According to GGA-PBEsol, InGaO3 in No. 160 has a wavenumber of the lowest-lying optical phonon at the Brillouin zone centre (negative if imaginary) of 126.5 cm⁻¹, a relative permittivity εr (electronic contribution, averaged over directions) of 4.623 and an orientationally averaged refractive index in the long-wavelength limit of 2.150.